Calculated properties

Calculations on Ca-site Y in CaO2 (space group C2/c) (x_Y = 12.5%) with DFT-HSE06 (remark: doubtful) yield a computed largest energy gap near the Fermi level of 1.946 eV.